crystal & space group & case & method & remark & result \\
\hline
PuBr3 & Cmcm & sheet, 2 layers & r²SCAN+D3(BJ) & doubtful: the cells may be in different spin or electronic states, so their differences needn't come from the stated change & calculated bandgap energy 0.4 eV \\
gadolinium digermanate & No. 12 & neutral missing germanium atom (VGe), calculated in a cell of 33 atoms & GGA-PBEsol & doubtful & M_tot per cell 46 μB \\
Rh8Ti (110) surface & No. 139 & 22.8-Å-thick slab & r²SCAN+SOC & doubtful: it includes the strain energy of another functional's geometry & E_surf 2.4 J m⁻² \\
AgIrCa2C & No. 123 & lead on the silver site (PbAg), 1-in-6 replacement & GGA-PBEsol & - & DOS near E_F (about ±0.4 eV) 0.374 states/eV per atom \\
zirconium sulfocarbide MAX phase & - & neutral missing zirconium atom (VZr), calculated in a cell of 32 atoms & AM05 & doubtful: the average over energy may be far from the value at the Fermi level itself, and can even change the other way & DOS near E_F (about ±0.4 eV) 0.268 states/eV per atom \\
ZnPbTe2 & - & 2D form & PBEsol+D3 & doubtful & conduction band minimum below the vacuum level 4.4 eV \\
Ir2RuW3 (101) surface & No. 123 & 10.7-Å-thick slab & optB86b-vdW & doubtful: it includes the strain energy of another functional's geometry & E_surf 3.6 J m⁻² \\
LiMg3W2Pd18 & I4mm & - & MACE-MPA-0 (machine-learned potential) & - & compression modulus 137 GPa \\
ZnV2N (11-20) surface & No. 166 & 4.3-Å-thick slab & r²SCAN & - & DOS near E_F (about ±0.2 eV) 0.636 states/eV per atom \\
Al3GaIn2P6 & No. 156 & neutral missing aluminum atom (VAl) (site 2 of 3), calculated in a cell of 36 atoms & PBEsol+D3(BJ) & doubtful & M_tot per cell 0.989 μB \\
AgPt2 (10-10) surface & No. 164 & 11.9-Å-thick slab & optB88-vdW & - & work function Φ 5.4 eV \\
Al3Ga2N5 & No. 119 & neutral missing nitrogen atom (VN) (next to 4 Ga), calculated in a cell of 50 atoms & r²SCAN & - & M_tot per cell 1 μB; largest atomic spin magnetic moment 0.042 μB \\